DFT results

Ru(Me-amd)2(CO)2 adsorbed on Ru(0001) precovered with 5.0 H per nm², 1.59 nm² cell, Me-amd: N,N'-dimethylacetamidinate; rev-vdW-DF2 (remark: the search may have missed a lower arrangement of the layer); r_max(Ru–C), adsorbate-internal bonds: 2.17 Å; r_max(C–O), adsorbate-internal bonds: 1.21 Å